Simulation summary

r²SCAN+rVV10 predicts that an unsupported 5-cation-layer Hf₀.₅Zr₀.₅O₂ (211) slab cleaved from the antipolar Pbca phase (bare slab biaxially strained by -3%, Hf and Zr on alternating cation planes, indices based on a 10.0 × 5.2 × 5.1 Å unit cell) (remark: not checked against measurements) has an effective CN in cation plane 1, counted from the surface of higher vacuum energy of 5.8, an effective CN in cation plane 2, counted from the surface of higher vacuum energy of 6.8, an effective CN in cation plane 3, counted from the surface of higher vacuum energy of 6.7, an effective CN in cation plane 4, counted from the surface of higher vacuum energy of 6.8 and an effective CN in cation plane 5, counted from the surface of higher vacuum energy of 5.8.
r²SCAN+rVV10 gives a t-ZrO₂ (110) slab in vacuum (P42/nmc, 6 cation layers) (1 adsorbed HCl per face per 26 Å² surface unit cell, indices based on a 3.6 × 3.6 × 5.2 Å unit cell) (remark: not checked against measurements; it may have no barrier to the lower form; sensitive to the arrangement of H; only metastable) an effective CN in cation plane 1, counted from the surface of higher vacuum energy of 6.1, an effective CN in cation plane 2, counted from the surface of higher vacuum energy of 6.5, an effective CN in cation plane 3, counted from the surface of higher vacuum energy of 6.6, an effective CN in cation plane 4, counted from the surface of higher vacuum energy of 6.7, an effective CN in cation plane 5, counted from the surface of higher vacuum energy of 6.4 and an effective CN in cation plane 6, counted from the surface of higher vacuum energy of 6.1.
r²SCAN+rVV10 gives a freestanding (100)-oriented film of rocksalt AlN (Fm-3m, 8 cation layers thick) ((2×2) surface cell of 32 Å², 2 HF adsorbed per side) (remark: not checked against measurements; it may have no barrier to the lower form; only metastable) a cation layer 1 effective coordination number (layers numbered from the surface, mean of top and bottom) of 4.7, a cation layer 2 effective coordination number (layers numbered from the surface, mean of top and bottom) of 5.9, a cation layer 3 effective coordination number (layers numbered from the surface, mean of top and bottom) of 6.0 and a cation layer 4 effective coordination number (layers numbered from the surface, mean of top and bottom) of 6.0.